Calculated properties

At the r²SCAN shifted to the HSE06 gap with spin–orbit coupling level, TiBi3Ag3Se8 (space group R-3m) shows a calculated onset above band gap of 0.07 eV, an onset of direct absorption at 10 per μm of 1.06 eV, a direct absorption at 589 nm of 50 per μm and an efficiency of an ideal solar cell 0.5 μm thick by direct absorption of 24.6 %.

At the r2SCAN level, GaCa2RbO4 (space group Cmcm) shows an electron effective mass of 0.44 m_e.

At the r2SCAN level, Ga2MgTeO6 (space group C2/c) shows a shear modulus of 51.3 GPa, a Young's modulus of 133 GPa, a Poisson ratio of 0.30, a density of 5.37 g/cm³, a hydrostatic bulk modulus of 103 GPa and a universal anisotropy index of 0.90.

According to r²SCAN+rVV10, BiSnGaSr2 (space group Pmmn) has a plasma frequency of 1.61 eV, a rms Fermi velocity of 4.08 ×10⁵ m/s, a resistivity times mean free path of 83.2 ×10⁻¹⁶ Ω m², a lowest plasma frequency of 0.82 eV, a highest plasma frequency of 2.12 eV and a resistivity times mean free path along best axis of 52.8 ×10⁻¹⁶ Ω m².

According to r²SCAN+rVV10 shifted to the HSE06 gap, CaBr2·2H2O (space group C2/m) has an onset of direct absorption at 1 per μm of 6.07 eV, a calculated onset above band gap of 0.13 eV, an onset of direct absorption at 10 per μm of 6.60 eV, a direct absorption at 589 nm of 0.00 per μm and an efficiency of an ideal solar cell 0.5 μm thick by direct absorption of 0.0 %.

According to r2SCAN, C8H9NO4S (space group P-1) has a r2SCAN gap without the coupling of 3.03 eV.

At the r²SCAN with spin–orbit coupling level, SrGe7P12 (space group R-3) shows a valence spin splitting of 0.00 meV, a valence spin splitting coefficient α of 0.00 eV Å, a conduction spin splitting of 0.00 meV and a conduction spin splitting coefficient α of 0.00 eV Å.

At the r2SCAN level, V2Ag2O7 (space group C2/m) shows a distance to the next valence band of its spin of 0.32 eV.

At the r2SCAN level, BiGa2Mg5 (space group I4/mcm) shows a unscreened plasma energy of free electrons of 4.16 eV, a least unscreened plasma energy over polarisations of 3.52 eV, a lowest plasmon of 12.84 eV, a plasmonic quality −ε1/ε2 at 633 nm of 0.11, a sunlight absorbed by an opaque piece of 35 % and a daylight through a 10 nm film of 16 %.

According to r2SCAN, CrZrMg (space group P4/nmm) (remark: With all its spins parallel, the crystal lies 290 meV per spin above this order in r2SCAN, which is far less than in the model. So its spins don't follow the model, and none of these values can be relied on) has a mean spins with what they induce (Cr) of 2.07 μB.

At the r2SCAN level, Sn4Cu4Y3 (space group Immm) shows a states at the Fermi level per eV per atom of its element (Y 4d) of 0.34, a states at the Fermi level per eV per atom of its element (Cu 3d) of 0.062, a states at the Fermi level per eV per atom of its element (Sn 5s) of 0.010 and a states at the Fermi level per eV per atom of its element (Sn 5p) of 0.16.

According to r2SCAN, Zr3CoIr2ZnAl2 (space group Amm2) has a sizes of spin moments (with spin-orbit coupling, Co) of 0.94 μB.

At the r²SCAN+rVV10 level, TaCs2Br4F2 (space group C2/m) shows an electron effective mass of 20.00 m_e.

According to r2SCAN, AuPdNb6 (space group Cmmm) has a field gradient Vzz (Pd) of 2.82 ×10²¹ V/m², a field gradient's asymmetry (Pd) of 0.12, a quadrupole coupling size (Pd) of 45.0 MHz and a highest NQR line (Pd) of 13.4 MHz.

According to r²SCAN+rVV10, NdSeCl (space group Pnma) has a formation energy of -2.44 eV/atom.

According to r2SCAN, Sc2TiAs3 (space group I4/mmm) (remark: metallic, and in good metals electrons carry most of the heat) has a bulk over shear modulus of 1.51, a longitudinal sound speed of 6.00 km/s, a transverse sound speed of 3.56 km/s, a mean sound speed of 3.94 km/s, a Debye temperature of 437 K and a minimum lattice thermal conductivity of 1.0 W/(m K).

At the r²SCAN+rVV10 shifted to the HSE06 gap level, C4H14F5N2Sc (space group Ibam) shows an onset of direct absorption at 1 per μm of 8.87 eV, a calculated onset above band gap of 0.05 eV, an onset of direct absorption at 10 per μm of 9.13 eV, a direct absorption at 589 nm of 0.00 per μm and an efficiency of an ideal solar cell 0.5 μm thick by direct absorption of 0.0 %.

According to r2SCAN, BeLiKF4 (space group P63) has an electrons per atom (filled shells, K 3p) of 6.0, a band centre from the valence band top (filled shells, K 3p) of -9.22 eV, an electrons per atom (filled shells, F 2p) of 5.7 and a band centre from the valence band top (filled shells, F 2p) of -1.23 eV.

At the r2SCAN level, Au5Ag (space group Cmmm) shows an elastic constant (C44) of 28.6 GPa, an elastic constant (C55) of 37.2 GPa and an elastic constant (C66) of 28.4 GPa.

At the r²SCAN+rVV10 level, C9H7FO4 (space group P-1) shows an electron effective mass of 5.50 m_e.

According to r2SCAN, RhRuYGe2 (space group I-4m2) has a mean Bader charge (Y) of 1.79 e, a mean Bader charge (Ru) of -0.64 e, a mean Bader charge (Rh) of -0.78 e and a mean Bader charge (Ge) of -0.19 e.

At the r2SCAN level, In2Pd2Mg (space group P-3m1) shows a formation energy of -0.62 eV/atom.

According to r2SCAN, Ca3GeS4 (space group Pmm2) has an electron effective mass of 0.48 m_e.

At the r2SCAN level, Zn4Ni5Ta (space group P4/mmm) shows a reflectance (450 nm) of 47 %, a reflectance (550 nm) of 58 %, a reflectance (633 nm) of 63 % and a reflectance (650 nm) of 63 %.